Computed values

Crystal & Symmetry & Functional & Remark & Enthalpy of mixing ΔH_mix from the F-43m end members CuI and AgI [meV per atom] \\
\hline
CuAgI2 & P-4m2 & PBE & doubtful: the cell and its end members may not have kept one structure & 8.576 \\